Simulation summary

1. 4H-SnS2, free-standing 2D crystal, 5 ML: PBE+D3(BJ) (remark: doubtful) electron affinity 5.35 eV [observed: SnS2 (P-3m1): electron affinity 4.16 eV (single crystal, 300 K, slight surface contamination, possible band bending, XPS and IPES)]
2. monoclinic SnGeSe2 in P2_1/m, free-standing 2D crystal, 1-layer slab: DFT (LDA) electron affinity 4.26 eV
3. orthorhombic CuInSe2(1 0 0) surface in Pmn2_1, 8.3 Å thick layer: hybrid DFT (HSE06) electron affinity 4.37 eV [observed: CuInSe2 (I-42d): electron affinity 4.58 eV]
4. orthorhombic GeSiO4(0 1 0) surface in Cmmm, 6.1 Å thick layer: HSE06@PBE electron affinity 5.11 eV